Simulation summary

DFT-PBEsol gives Si4GeSn3 (space group R3m) (+1% biaxial strain in the (0001) plane) a lowest optical phonon at the zone centre (negative if imaginary) of 34.28 cm⁻¹.
SCAN+rVV10 predicts that Zn₂ScSbS₃O₃ (space group P1) (remark: doubtful: it includes the strain energy of another functional's geometry) has an energy of mixing from ScZn2SbO6 and ScZn2SbS6 in the R3 structure of 69.53 meV/atom.
DFT-r2SCAN gives TlGeSbI₆ (space group P312) an energy of formation of -0.6 eV/atom.
DFT-r2SCAN gives Zn₃BeTe₄ (space group P4̄3m) (remark: without LO-TO splitting) a top optical phonon of 410 cm-1.
OFR2 predicts that iron platinum (FePt) (space group Pmma) has a net moment of 0.0 μB/atom. Measurements on FePt (L1_0, P4/mmm) find a saturation moment per atom of 1.7 μB (approximate value, magnetometry).
DFT-HSE06 predicts that SnPt₆Mg (space group P4/mmm) has an energy of formation of -0.6 eV/atom.
rev-vdW-DF2 predicts that SnTaSe₂ (space group P6̄m2) (-1.5% uniaxial strain along [1-100]) has a lowest optical phonon at the zone centre (negative if imaginary) of 27.13 cm⁻¹.
HISS gives ordered PdIn₀.₅Ga₀.₅ (space group P4/mmm) a lowest optical phonon at the zone centre (negative if imaginary) of 75.10 cm⁻¹.